At the DFT (r2SCAN) level, infinite-layer nickelate GdNiO₂ shows a formation energy from the elements of -2.40 eV/atom.

According to DFT (PBEsol), Sc3GeN2 (space group P63/mmc) (at 1.5 GPa) has a near-Fermi-level density of states (DOS, window half-width ≈ 0.4 eV) of 0.203 states/eV per atom.